| crystal | theory | minimum adsorbate–surface N–Ir distance [Å] | largest N-H bond length inside the adsorbate [Å] |
|---|---|---|---|
| NH3 adsorbate on Ir(111) | rev-vdW-DF2 | 2.15 | 1.03 |